{"compound": "orthorhombic WO₃", "space_group": "Pbcn", "system": "-2% biaxial strain in the (001) plane", "observed": "unstrained WO3 (P21/c): electron mass = 0.9 m_e (298 K, approximate value)", "method": "HSEsol", "remark": "doubtful", "conduction-band effective mass [m_0]": 0.38}
{"compound": "K3LuH2F4", "space_group": "C2/m", "method": "PBEsol", "remark": "doubtful", "conduction-band effective mass [m_0]": 1.56}
{"compound": "NaGeBiTe3", "space_group": "P3m1", "system": "+2% uniaxial strain along [0001], other dimensions held", "method": "HSE06", "conduction-band effective mass [m_0]": 0.18}
{"compound": "orthorhombic Pb1 Se1", "space_group": "Cmcm", "system": "on the lattice of PbS", "observed": "unstrained Pb1 Se1 (Fm-3m): electron mass = 0.3 m_e (density-of-states)", "method": "vdW-DF-C09", "conduction-band effective mass [m_0]": 0.16}
{"compound": "orthorhombic Li1 S3 Ta1", "space_group": "Pnma", "method": "AM05", "conduction-band effective mass [m_0]": 0.72}
{"compound": "cubic Ge1 O5 Pb3", "space_group": "P4̄3m", "method": "r2SCAN", "conduction-band effective mass [m_0]": 0.24}
{"compound": "BaMgBiTaO6", "space_group": "F-43m", "method": "PBEsol", "conduction-band effective mass [m_0]": 0.28}
{"compound": "WCl6", "space_group": "R-3", "system": "+4.5% shear strain between [1-100] and [11-20]", "method": "rev-vdW-DF2", "remark": "doubtful", "conduction-band effective mass [m_0]": 1.01}
{"compound": "monoclinic As1 Na6 P1 S8", "space_group": "Pm", "system": "+2% uniaxial strain along [001], other dimensions held", "method": "SG4", "remark": "doubtful", "conduction-band effective mass [m_0]": 1.92}
{"compound": "monoclinic Ca2 O8 Sn1 Ti2", "space_group": "C2/m", "system": "-3% uniaxial strain along [001]", "method": "PBEsol", "remark": "doubtful", "conduction-band effective mass [m_0]": 2.30}
{"compound": "monoclinic C₃₈H₂₂", "space_group": "P2₁/c", "system": "at 2 GPa", "method": "r2SCAN+D4", "conduction-band effective mass [m_0]": 2.67}
{"compound": "rhombohedral ordered In₀.₂Al₀.₈As₀.₈Sb₀.₂", "space_group": "R3m", "system": "+0.5% biaxial strain in the (0001) plane", "method": "r2SCAN", "conduction-band effective mass [m_0]": 0.11}
{"compound": "monoclinic C₈H₄N₂S₂", "space_group": "P2₁/c", "system": "at 2 GPa", "method": "HSE06+D3(BJ)", "remark": "doubtful", "conduction-band effective mass [m_0]": 4.11}
{"compound": "cubic Ag2 Hf1 O6 S1", "space_group": "Fm3̄m", "system": "at 5 GPa", "method": "PBEsol", "conduction-band effective mass [m_0]": 0.32}
{"compound": "tetragonal Ag1 Gd1 O1 Se1", "space_group": "P4/nmm", "method": "PBEsol+SOC", "conduction-band effective mass [m_0]": 0.19}
{"compound": "monoclinic Cs2 Hg1 Se2", "space_group": "C2/m", "method": "PBEsol", "conduction-band effective mass [m_0]": 0.37}
{"compound": "CO₂-III", "system": "at 1 GPa", "method": "r2SCAN+D4", "conduction-band effective mass [m_0]": 0.72}
{"compound": "tetragonal ordered CuAl₀.₅In₂.₅P₂S₂", "space_group": "I4̄2m", "method": "r2SCAN", "conduction-band effective mass [m_0]": 0.11}
{"compound": "rhombohedral Cd1 Pb2 S4 Sn1", "space_group": "R3m", "method": "MS-B86bl", "remark": "doubtful", "conduction-band effective mass [m_0]": 0.20}
{"compound": "K4WO5", "space_group": "I4", "system": "+2% biaxial strain in the (110) plane", "method": "PBEsol", "conduction-band effective mass [m_0]": 0.68}
{"compound": "NaLiTa2S4", "space_group": "P-3m1", "method": "TM", "conduction-band effective mass [m_0]": 0.51}
{"compound": "monoclinic C₆H₉N₃Te₂", "space_group": "P2₁", "method": "LDA", "conduction-band effective mass [m_0]": 0.95}
{"compound": "rhombohedral Cd1 Li4 P2", "space_group": "R3̄m", "method": "PBEsol", "conduction-band effective mass [m_0]": 0.45}
{"compound": "ScGa2AlN4", "space_group": "I-4", "method": "r2SCAN-L", "conduction-band effective mass [m_0]": 0.42}
{"compound": "orthorhombic C₁₆H₈Se₃", "space_group": "P2₁2₁2₁", "method": "r2SCAN+D3(BJ)", "conduction-band effective mass [m_0]": 3.08}
{"compound": "orthorhombic Bi3 Ca8 O2 Sb1", "space_group": "Amm2", "method": "PBEsol", "conduction-band effective mass [m_0]": 0.20}
{"compound": "tetragonal Br6 K2 Li1 Sc1", "space_group": "P4/mbm", "method": "LDA", "conduction-band effective mass [m_0]": 0.89}
{"compound": "anti-La2O3-type Mg₃N₂", "system": "-3% biaxial strain in the (11-20) plane", "method": "TM", "conduction-band effective mass [m_0]": 0.19}
{"compound": "tetragonal Cs1 Na1 O4 Os1", "space_group": "I4̄", "method": "r2SCAN", "conduction-band effective mass [m_0]": 4.43}
{"compound": "cubic Cl1 F1 H8 N2", "space_group": "F4̄3m", "system": "at 5 GPa", "method": "BEEF-vdW", "conduction-band effective mass [m_0]": 0.46}
{"compound": "rhombohedral Al3 Ga3 In1 Sb7", "space_group": "R3m", "method": "HSE03+SOC", "conduction-band effective mass [m_0]": 0.05}
{"compound": "rhombohedral Cd1 Pb3 S2 Se2", "space_group": "R3m", "system": "-1.5% biaxial strain in the (11-20) plane", "method": "PBEsol", "remark": "doubtful", "conduction-band effective mass [m_0]": 0.14}